Simulation summary

AsBiSb$_2$Y$_4$ (Cmmm) was studied in mBEEF, where its volume equals 28.8 Å³/atom.
Within r2SCAN meta-GGA, SnSiO4 (C2221) (remark: doubtful: two programs disagree under PBEsol) is found to have a Poisson's ratio (Hill average) of 0.047.